First-principles data

PET-OMat-S (machine-learned potential) predicts that a scandium-for-zirconium substitution in Zr₂Rh₄AlPb [R3̄m] (1 out of 8) has an energy of substitution of -0.32 eV.

DFT-r2SCAN predicts that a neutral vacancy on the oxygen sublattice (site 7 of 10) in Ta₃NbO₁₀ [Pm] (28-atom supercell) has a largest displacement magnitude among host-lattice atoms of 0.953 Å.

WC predicts that a (110)-oriented film of PtFe (~8 Å thick) has a work function Φ of 4.88 eV.

GFN1-xTB (tight binding) predicts that WTiMoS6 [P3m1] has a D(E) averaged from about 0.4 eV below to about 0.4 eV above EF of 0.282 states/eV per atom.